Computed values

Formula & Symmetry & Method & Result & expt. \\
\hline
hexagonal HfN & No. 186 & GGA-PBEsol & ρ 11.12 g cm⁻³; average nearest-neighbor distance 2.099 Å; a-axis length 3.456 Å; unit-cell edge length c 5.555 Å; shortest interatomic distance involving Hf 2.099 Å & HfN (cubic, Fm-3m): density 13.84 g/cm³ (theoretical) \\
InGaP2 & P3m1 & PBEsol+D3(BJ) & ΔEf -0.2 eV atom⁻¹ & - \\